* MnHf4S8 [F-43m]: r2SCAN+rVV10 compression modulus 68 GPa
* BaAl3 [Cmcm], (100)-oriented surface: DFT-r2SCAN E_surf 0.8 J/m²
* HfP2S6 [R3]: DD-r2SCANH with spin-orbit coupling computed band gap 3.3 eV
* half-Heusler TaCoSn, (331)-oriented surface, spin-paired calculation: r2SCAN+rVV10 (remark: may be polar) E_surf 2.8 J/m²
* MgBe2Ti4N6 [R3m]: DFT-r2SCAN atomic volume 9 Å3/atom
* Fe3Pd2SiSe12 [C2/c]: DFT-r2SCAN atomic volume 23 Å3/atom
* LiAgTe [F-43m]: r2SCAN+rVV10 atomic volume 24 Å3/atom
* Ag2MgGeTe4 [Pc]: AMSET without the carriers' screening of phonons (r2SCAN's bands fitted to HSE06's, with spin-orbit coupling) AMSET-calculated hole mobility μh at 900 K 18 cm2/V·s, (S²σ)_max for hole doping (AMSET, T = 900 K) 14.4 μW/(cm K²), Seebeck coefficient calculated with AMSET at 900 K and a hole concentration of 10¹⁹ cm⁻³ 436 μV/K, maximum p-type thermoelectric figure of merit at 900 K (assumed κL) 0.91, second-best-axis μp at 900 K computed with AMSET 19 cm2/V·s, inverse hole lifetime due to polar phonons in the impurity-free crystal at 900 K 104.5 per ps